When C on O's site next to Sc on Hf's site in monoclinic HfO2 [P21/c] (charge 0, spin 1/2, on the O site with 3 Hf at a mean 2.08 Å, about C1 symmetry, nucleus: Hf with 7 O at 2.03 to 2.23 Å, 3.13 Å from the atom with the most spin) is calculated with PBEsol on HSE06 geometries, the local spin population from Voronoi analysis is 0.013 electrons.
We ran DFT-HSE06 on the complex formed by N at the O position and N at the O position in C-type yttrium oxide (charge +3, spin 1/2, about C1 symmetry, nucleus: Y with 5 O at 2.13 to 2.29 Å and 1 N at 2.58 Å, 2.58 Å from the atom with the most spin) and found that its local spin population from Voronoi analysis is 0.014 electrons, its spin-up minus spin-down s occupation in the atom's PAW sphere is 0.002 electrons, its site-projected net spin of p character (PAW sphere) is 0.008 electrons, its d-projected spin magnetization within the atom's PAW sphere is 0.011 electrons and its f-orbital spin population in the atom's PAW sphere is 0.002 electrons.